Calculated properties

wurtzite InN in P63mc, +4.5% shear strain between [1-100] and [0001] by rev-vdW-DF2 => E_strain 4.497 meV/atom, τ 1.995 GPa
BaTiAs2 in P6_3/mmc, +3.6% biaxial strain in the (0001) plane by HISS => E_strain 21.36 meV/atom, mean in-plane normal stress in the tension-positive convention 3.862 GPa
CsRb2InBr4 in P2/m, +3.6% uniaxial strain along [010] by PET-MAD-S 1.6 (machine-learned potential) => E_strain 2.263 meV/atom, uniaxial stress (tension positive) 0.468 GPa
β-GaN, +2.25% uniaxial strain along [111] by PET-OMat-S (machine-learned potential) => E_strain 5.957 meV/atom, uniaxial stress (tension positive) 7.350 GPa
Ta2Co3Cu in R-3m, +6.75% shear strain between [0001] and [1-100] by CHGNet 0.3.0 (machine-learned potential) => E_strain 8.265 meV/atom, τ 3.242 GPa
scheelite-type ScVO4 in I41/a, +1.5% biaxial strain in the (001) plane by PET-OMat-S (machine-learned potential) => E_strain 4.384 meV/atom, mean in-plane normal stress in the tension-positive convention 4.194 GPa
RbK2NaBr4 in P2/m, +1.5% biaxial strain in the (001) plane by DFT-PBEsol => E_strain 1.016 meV/atom, mean in-plane normal stress in the tension-positive convention 0.312 GPa
MgCu2SiS4 in I-42m, +2.25% biaxial strain in the (001) plane, other dimensions held by mBEEF => E_strain 8.470 meV/atom, mean in-plane normal stress in the tension-positive convention 4.006 GPa